Calculated properties

Formula	Symmetry	Case	Theory	Remark	Result
TaMoCN	#156	(0001) plane strained biaxially by -1%	r²SCAN	-	mean density of states in a window of roughly ±0.4 eV centred on E_F 0.347 states/eV per atom; strain energy 5.017 meV per atom; average of the two in-plane principal stresses (tension taken as positive) -7.486 GPa
Na2TcFCl5	I4mm	-	PBEsol	-	mean density of states in a window of roughly ±0.2 eV centred on E_F 1.067 states/eV per atom
SiMnSe4	#12	(100) plane strained biaxially by -1%	rVV10	-	net spin moment 0.47 Bohr magnetons per atom
CoNiCu4Al4	#8	external pressure of 4.5 GPa	WC	-	mean density of states in a window of roughly ±0.2 eV centred on E_F 0.519 states/eV per atom
C6H18N8O6S2	#2	-	rVV10	doubtful: the cell isn't fully relaxed	direction-averaged hole mass m_h (harmonic mean) 6.818 m_e
Pd3PtCu4	#229	-	PBEsol	-	mean density of states in a window of roughly ±0.4 eV centred on E_F 1.133 states/eV per atom
Nb2Rh2TlSb	#122	-	PBEsol	-	formation energy -0.30 eV/atom
Li2GaMnSe4	P2/m	-	PET-OMat-S (machine-learned potential)	without LO-TO splitting	highest Γ-point phonon frequency 268 1/cm